Si$_{5}$Ge$_{3}$Sn$_{2}$ (Cm, monoclinic), uniaxial strain ∥ [001]: -1.5% | PBEsol | strain energy: 2.371 meV atom⁻¹ | uniaxial stress (+ tensile, − compressive): -2.100 GPa
Y$_{8}$P$_{4}$TeSe$_{3}$ (Imm2, orthorhombic) | SCAN | DOS near E$_{F}$ (about ±0.4 eV): 0.354 states/eV per atom
intermetallic Ti$_{2}$RuNiBi$_{2}$ (I-42d, tetragonal), in the Zr$_{2}$RuNiBi$_{2}$ lattice | optB88-vdW | calculated band gap E$_{g}$: 0.3 eV
Mn$_{2}$Ga$_{2}$S$_{5}$ (manganese gallium sulfide) (P-3m1, trigonal), antiferromagnetic order between adjacent (11-20) planes | rev-vdW-DF2 | cell volume per atom: 20 Å^3/atom
Ir$_{3}$B$_{2}$ (iridium boride) (Imma, orthorhombic) | PET-OMat-S (machine-learned potential) | formation energy per atom: -0.2 eV/atom
C$_{14}$H$_{14}$N$_{4}$S$_{4}$ (P-1, triclinic) | LDA (remark: doubtful: the gap is so narrow that the bands may be crossed or inverted) | calculated band gap E$_{g}$: 0.0 eV
intermetallic Ta$_{5}$Hf$_{4}$Ni (P4/mmm, tetragonal) | PET-OMat-S (machine-learned potential) | G$_{H}$: 21.39 GPa | VRH Young's modulus: 61.03 GPa | C11: 200.9 GPa | C12: 74.02 GPa | C13: 135.8 GPa | C33: 160.7 GPa
CoNiSi2 (P21), +1.2% biaxial strain in the (010) plane | PBEsol (remark: doubtful: the average over energy may be far from the value at the Fermi level itself, and can even change the other way) | DOS near E$_{F}$ (about ±0.2 eV): 0.407 states/eV per atom
TaNb2Cu2Al7 (Cm) | SevenNet-0 (machine-learned potential) | G$_{H}$: 38.43 GPa | VRH Young's modulus: 105.9 GPa | isotropic Poisson ratio (VRH): 0.378 | aggregate compressional wave velocity V$_{P}$: 5.669 km/s | polycrystalline transverse sound velocity: 2.511 km/s | Debye temperature from elastic constants: 338.4 K
Pt5Cu2Al7 (Cmmm) | PET-OMat-S (machine-learned potential) | bulk modulus B: 160 GPa
intermetallic MnGa$_{2}$ (P4/mmm, tetragonal) | r2SCAN | cell volume per atom: 16 Å^3/atom
NbPt3S8 (P-3m1), +2.4% biaxial strain in the (0001) plane | GFN1-xTB (tight binding) (remark: doubtful: it relaxed to a cell whose proportions differ from the given one's by over 8%) | DOS near E$_{F}$ (about ±0.4 eV): 0.620 states/eV per atom | strain energy: 5.319 meV atom⁻¹ | average in-plane stress (tensile positive): 2.126 GPa
CrIrTe (chromium iridium telluride) (Cmcm, orthorhombic), under 2 GPa pressure | r²SCAN+D3(BJ) | unit cell dimension a: 3.747 angstrom | b: 16.02 angstrom | c-axis length: 3.828 angstrom | density: 10.74 g/cc | mean NN distance: 2.476 angstrom | shortest Cr–neighbor distance in the first coordination shell: 2.350 angstrom
NpAl3 (Pm-3m), +3% uniaxial strain along [110] | HSE06 (remark: not the ground state) | DOS near E$_{F}$ (about ±0.2 eV): 0.358 states/eV per atom | spin polarisation near the Fermi level: -13.86 % | largest on-site spin moment: 3.625 Bohr magnetons | strain energy: -112.3 meV atom⁻¹ | uniaxial stress (+ tensile, − compressive): 1.740 GPa [expt.: unstrained NpAl3 (AuCu3 type, Pm-3m): ordered moment 1.2 μB (for Np, neutron diffraction or Mössbauer)]
intermetallic Fe$_{5}$Pt$_{4}$Ni$_{4}$ (I4/m, tetragonal), under 8 GPa pressure | MACE-MPA-0 (machine-learned potential) | cell volume per atom: 13 Å^3/atom
Ge3Si2 (Imma) | AM05 | formation energy per atom: 0.0 eV/atom
Hf$_{6}$Ga$_{2}$B (hafnium gallium boride) (P4/mmm, tetragonal) | PBEsol | DOS near E$_{F}$ (about ±0.2 eV): 0.656 states/eV per atom
AgZn$_{2}$ScSe$_{4}$ (silver zinc scandium selenide) (Pm, monoclinic) | PBEsol | cell volume per atom: 24 Å^3/atom
Y$_{2}$As (yttrium arsenide) (P4/nmm, tetragonal) | PET-MAD-S 1.6 (machine-learned potential) | C44: 48.60 GPa | isotropic Poisson ratio (VRH): 0.220 | aggregate compressional wave velocity V$_{P}$: 4.680 km/s | polycrystalline transverse sound velocity: 2.803 km/s | Debye temperature from elastic constants: 315.4 K
Ga$_{3}$SbSe$_{2}$Te$_{4}$ (Pm, monoclinic) | LDA | median optical transition energy E$_{med}$: 2.362 eV | hole effective mass (harmonic mean over directions): 0.403 m₀
intermetallic Ni$_{3}$AgCu$_{4}$ (P2/m, monoclinic) | r2SCAN (remark: doubtful: it includes the strain energy of another functional's geometry) | formation energy per atom: 0.1 eV/atom
NbMo3SSe7 (Pm) | optB88-vdW (remark: doubtful: it includes the strain energy of another functional's geometry) | formation energy per atom: -0.8 eV/atom
intermetallic V$_{4}$Co$_{5}$Bi$_{5}$ (I-4, tetragonal) | r2SCAN | conduction-band effective mass: 1.36 m₀
Nb$_{2}$Co$_{2}$SiGe (P-4m2, tetragonal), uniaxial strain ∥ [001]: -1.2% | HSE06 (remark: doubtful: the result may have an error that comes from the set-up or the analysis) | conduction-band effective mass: 0.52 m₀